* Y13Co2 [C2/m]: r²SCAN density 4.68 g/cm³, energy above competing phases 34 meV/atom, cohesive energy 4.20 eV/atom, states at Fermi level 0.87 per eV per atom